Simulation summary

When Ca3SbP [Pm-3m] is calculated with HSE06, the calculated band gap E_g is 1.22 eV.

We ran HSE06 on BaMg3TiN4 (barium magnesium titanium nitride) [Cm] and found that its calculated band gap E_g is 3.33 eV.